Calculated properties

Calculations on BiSnIn$_2$Au$_2$ (space group Cm) with r²SCAN+SOC (remark: doubtful: it includes the strain energy of another functional's geometry) yield an energy of mixing from AuInBi and AuInSn in the R-3m structure of -1.728 meV/atom.